DFT results

HSE06-D3(BJ)//r2SCAN+rVV10 gives the reaction O-AlMe(OiPr)* + NH3 → O-Al(NH2)(OiPr)* + CH4 (co-reactant's ligand exchange; following O-H* + AlMe2(OiPr) → O-AlMe(OiPr)* + CH4; the grafted Al is bonded to one O and one OH of the surface) on hydroxylated (101) surface of α-cristobalite SiO$_2$, 4.9 OH nm⁻², all single silanols (1.63 nm² surface cell) (remark: r2SCAN+rVV10 missed its lab check on barriers) an energy barrier measured from the adsorbed state of 1.70 eV, a ΔE$_{TS}$ with reactants at infinite separation as reference of 0.81 eV and a ΔE‡_rev (adsorbed products) of 1.66 eV. r2SCAN+rVV10 predicts that the reaction NH3(g) → NH2* + H* (dissociative adsorption) at two neighbouring top atoms (bare Si and bare Si) on Si(111) surface with all other surface sites capped by H (1.15 nm² surface cell) (remark: this method missed its lab check on barriers) has an energy barrier measured from the adsorbed state of 0.44 eV, a ΔE$_{TS}$ with reactants at infinite separation as reference of -0.98 eV and an E$_a$,rev of 1.57 eV. RPBE//r2SCAN+rVV10 predicts that the reaction F* + H* → HF(g) (recombinative desorption) at neighbouring atoms of two dimers in one row (Ge-F and Ge-H) on otherwise H-terminated Si(001)-(2×1) (2.36 nm² surface cell) (remark: r2SCAN+rVV10 missed its lab check on barriers; a state with two lone dangling bonds may have a lower, spin-polarized form) has a forward reaction barrier, E$_a$,fwd of 1.71 eV, a ΔE‡_rev (adsorbed products) of 0.26 eV and an overall energy barrier including desorption (largest rise from any state to a later one) of 1.71 eV. rev-vdW-DF2//r2SCAN+rVV10 gives the reaction Ge2H6 → GeH3* + GeH3* on Ge(100)-(2×1):H with one H per dimer atom (1.28 nm² supercell) (remark: r2SCAN+rVV10 missed its lab check on barriers) a reaction barrier from the adsorbed state of 2.22 eV and a ΔE‡ relative to the separated reactants of 1.88 eV. r2SCAN+rVV10 gives the reaction O-H* + HfCl4 → O-HfCl3* + HCl on β-Si3N4(0001) with 6.0 OH and 6.0 NH per nm² (1.50 nm² cell) (remark: this method missed its lab check on barriers; a lower path may exist; includes a surface proton's move; the slab has a lower form) a reaction barrier from the adsorbed state of 1.61 eV.